Calculated properties

crystal, system, method, force pulling the S back (at 96.02 fs) [eV/Å]
"initially bare Mo(100), then modified (added S: 5.1 per nm²)", "recoil ejection of S from the surface, kick along the outward normal to the S atom, which has 5 S-Mo bonds to the surface and is outermost, 0.79 nm² cell at 0 K, one trajectory after a recoil of 7.471 eV", r2SCAN molecular dynamics, 0.34